Calculated properties

| compound | symmetry | case | theory | remark | result | experimental value |
|---|---|---|---|---|---|---|
| tungsten(IV) oxide (WO2) | Fm-3m | - | LDA | doubtful | density of states within about 0.2 eV of the Fermi level 1.444 states/eV per atom | - |
| intermetallic GdHgGa | P63/mmc | [1-100] axis strained uniaxially by +2% | vdW-DF2 | - | density of states within about 0.2 eV of the Fermi level 0.829 states/eV per atom; spin polarisation near the Fermi level -38.20 %; largest spin moment on one atom 6.841 μB | - |
| intermetallic Co2Pt7 | P-31m | using the Rh2Pt7 cell parameters | MS-PBEl | - | density of states within about 0.2 eV of the Fermi level 0.810 states/eV per atom; spin polarisation near the Fermi level -3.82 %; largest spin moment on one atom 2.217 μB | - |
| HfSeTaTe3 | Pm | - | N12 | - | density of states within about 0.2 eV of the Fermi level 0.477 states/eV per atom | - |
| CeFTe | P63/mmc | - | PBEsol | doubtful | density of states within about 0.2 eV of the Fermi level 3.852 states/eV per atom | - |
| intermetallic VWMoMn | P42/mmc | [001] axis strained uniaxially by +0.5% | PBEsol | - | density of states within about 0.2 eV of the Fermi level 0.488 states/eV per atom; energy relative to the unstrained cell 0.430 meV/atom; uniaxial stress, positive in tension 2.150 GPa | - |
| SrRuO3 | I4/mcm | - | r²SCAN | - | density of states within about 0.2 eV of the Fermi level 0.250 states/eV per atom; spin polarisation near the Fermi level -85.83 %; largest spin moment on one atom 1.431 μB | SrRuO3 (perovskite, Pnma): ordered moment 1.4 μB (for Ru, neutron diffraction) |
| Sr2Pd4ZnPb3 | P-4m2 | - | WC | - | density of states within about 0.2 eV of the Fermi level 0.519 states/eV per atom | - |
| Hf2W7 | P-3m1 | - | MVS | - | density of states within about 0.2 eV of the Fermi level 0.683 states/eV per atom | - |
| Fe4Pt4Ni | I4/mmm | - | PBEsol | - | density of states within about 0.2 eV of the Fermi level 1.051 states/eV per atom; spin polarisation near the Fermi level -51.80 %; largest spin moment on one atom 2.865 μB | - |
| intermetallic PtIrNi | P3m1 | using the PtCoNi cell parameters | r2SCAN+rVV10 | - | density of states within about 0.2 eV of the Fermi level 1.469 states/eV per atom | - |
| indium lead carbide (In2PbC) | P63/mmc | using the In2SnC cell parameters | PBEsol | - | density of states within about 0.2 eV of the Fermi level 0.267 states/eV per atom | - |